## Pt(111)-(2×2) with 0.25 ML of O in fcc sites, surface O atom (bonded to Pt, and to C of the adsorbate; 0.9 Å above the adsorbate-free surface's top heavy atom) beside reacted acetic acid (split into C2H3O (on O and Pt) and OH (on Pt)), θ = 0.94 nm⁻²
r2SCAN+rVV10 results
remark: other products may be lower
d_O-Pt: 2.07 angstrom
d(O–C_ads): 1.27 angstrom